Simulation summary

crystal	symmetry	system	method	result
Ra3SnS	Pnma	-	r²SCAN	D_calc 5.97 g/cm³; decomposition energy ΔEd (compound minus competing phases) 31 meV/atom; atomization energy per atom 3.37 eV/atom
monoclinic NiFeGe2P6	C2	-	HSE	calculated VBM–CBM gap 0.00 eV
orthorhombic Ba2Ge	Pnma	-	r²SCAN	D_calc 4.92 g/cm³; decomposition energy ΔEd (compound minus competing phases) -66 meV/atom; atomization energy per atom 3.29 eV/atom
orthorhombic CdHgAsBr	Pmc2_1	-	r2SCAN+rVV10	D_calc 6.36 g/cm³; decomposition energy ΔEd (compound minus competing phases) 37 meV/atom; atomization energy per atom 2.06 eV/atom
orthorhombic SnHfS3	Pnma	-	HSE06+D3	low-frequency dielectric constant 20.7
MgHgCd2S4	I-42m	(114) surface	r²SCAN	surface formation energy 0.58 J/m²
tetragonal Ag2LaCaO4	P4/mmm	-	r²SCAN	spectral width of the transparent region above the lowest plasmon frequency 0.77 eV; width of the photon-energy range with indefinite permittivity 1.53 eV; chroma in the L*a*b* color space 17; L* colour parameter 37; color coordinate a* 9; b* value -15
rhombohedral Pt3Zn2O8	R3m	-	DD-r2SCANH with spin-orbit coupling	DD-r²SCANH Eg(min. direct) − Eg(fundamental) 0.01 eV
tetragonal SnInO2	I4mm	-	r²SCAN	absolute reflectance anisotropy between polarizations at 633 nm 1 points; CIELAB a* − b* 17
monoclinic HgCu2SiTe2S2	C2	-	perturbation theory (r2SCAN)	electronic relative permittivity εel provided to AMSET 10.9
orthorhombic CoReTh	Imma	-	r²SCAN	highest magnetic moment on any atom 1.52 μB; μ0M 0.00 T; absolute value of the spin polarization at EF 0.00 %; E(lowest non-FM order) − E(FM) -42 meV per magnetic atom
Mg2HfN2	R-3m	-	r2SCAN+rVV10	B0 128 GPa